[r2SCAN+D3(BJ)-ATM+SOC] T′-La₂CuO₄ in I4/mmm, No. 139, substitutional Sc impurity at the La site (ScLa), substituted fraction x = 1/10: average DOS within approximately ±0.4 eV of the Fermi level = 0.129 states/eV per atom
[DFT-r2SCAN] ScHf₃Ir₁₂ in P4/mmm, No. 123, neutral vacancy on the Ir sublattice (VIr) (site 3 of 5), 32-atom supercell: average DOS within approximately ±0.4 eV of the Fermi level = 0.797 states/eV per atom
[PBEsol+DMFT] CoNi₂InSb in P6̄m2, No. 187, neutral Ni-on-Sb antisite (NiSb), 30-atom supercell: largest persistent d-electron local moment in the paramagnet = 0.486 μ_B, highest instantaneous on-site magnetic moment of the d electrons = 1.443 μ_B
[CAM-B3LYP] MgCdSTe in Pmm2, No. 25, substitutional Se impurity at the Te site (SeTe), substituted fraction x = 1/8: calculated width of the largest electronic gap close to E_F = 4.584 eV, calculated highest occupied to lowest unoccupied eigenvalue gap = 4.584 eV